{"formula": "vanadium aluminum carbide MAX phase(10-10)", "case": "5.0 Å thick", "xc": "DFT (PBEsol)", "work function φ [eV]": 4.33}
{"formula": "Al2Ti", "case": "slab cut parallel to the (001) plane, thickness ~12 Å, Ge replacing the outermost Al atoms", "xc": "PW91", "work function φ [eV]": 3.85}
{"formula": "molybdenum disulphide (MoS2)", "case": "bismuth substituting for molybdenum (Bi_Mo) in a sheet, sublattice concentration 1/12", "xc": "DFT (PBE)", "work function φ [eV]": 5.66}
{"formula": "orthorhombic ruthenium diboride(1 0 0)", "case": "5.7 Å thick", "xc": "rVV10", "work function φ [eV]": 5.22}
{"formula": "V3B4(1 0 0)", "sg": "Immm", "case": "5.9 Å thick", "xc": "DFT-LDA", "work function φ [eV]": 5.03}
{"formula": "Ni3AuIn2", "sg": "I4mm", "case": "(100) surface, 5.8 Å film", "xc": "DFT (r2SCAN)", "work function φ [eV]": 4.55}
{"formula": "TaSiC2(11-20)", "sg": "R3m", "case": "4.8 Å thick", "xc": "DFT (PBE)", "work function φ [eV]": 4.43}
{"formula": "Ag2LiGe(1 1 0)", "sg": "Fm-3m", "case": "9.1 Å thick", "xc": "DFT (PBE)", "work function φ [eV]": 4.20}